Calculated properties

At the LDA level, parallel bilayer WSi$_{2}$N$_{4}$ at the midpoint between the AbBcBbA BcCaCcB and AbBcBbA CaAbAaC stackings (2 GPa out-of-plane compression, bottom-to-top site notation, anions capitalized) (remark: not checked against measurements) shows an energy (enthalpy) relative to AbBcBbA BcCaCcB stacking of 18.40 meV per unit cell and an interlayer separation measured between the facing planes of atoms of 2.887 Å.